DFT results

r2SCAN run on tetragonal GeSi7 (space group P-4m2) (remark: without LO-TO splitting) finished: top optical phonon = 509 cm⁻¹